DFT results

When gaseous AsO2H (name: hydridodioxoarsenic) is calculated with ωB97X-D3(BJ), the ω_harm (mode 1 of 6, numbered by increasing wavenumber) is 325 cm-1, the ω_harm (mode 2 of 6, numbered by increasing wavenumber) is 472 cm-1, the ω_harm (mode 3 of 6, numbered by increasing wavenumber) is 848 cm-1, the ω_harm (mode 4 of 6, numbered by increasing wavenumber) is 1008 cm-1, the ω_harm (mode 5 of 6, numbered by increasing wavenumber) is 1111 cm-1 and the ω_harm (mode 6 of 6, numbered by increasing wavenumber) is 2281 cm-1. When the C_O–C_O complex in monoclinic HfO2 (charge -1, at a 4-fold site of O and a 3-fold site of O, C1 symmetry, local vibrational mode: the only one, mainly a stretch of C-C) is calculated with HSE06 at r2SCAN's lattice (remark: its lab check passed, but had no case like this), the harmonic frequency ω is 1110 cm-1. When the band of the antisymmetric deformation of CH3 bonded to Si (6 modes per cell) at the reacting site after the step N-H* + SiMe3Cl → N-SiMe3* + HCl on β-Si3N4(0001) with 6.0 NH2/nm² and 6.0 NH/nm² (1.5 nm² per periodic cell) is calculated with PBEsol (remark: such values missed their lab check in r2SCAN+rVV10; the product may have lower forms), the mean harmonic wavenumber weighted by IR intensity is 1385 cm-1. When the H_i–O_i complex in α-quartz O2Si in P3221 (charge 0, C1 symmetry, local vibrational mode: the 2nd highest of 2, a bend or wag of H across its bond to O, in a phonon gap) is calculated with RPBE at r2SCAN's lattice (remark: its lab check passed, but had no case like this), the harmonic frequency ω is 970 cm-1.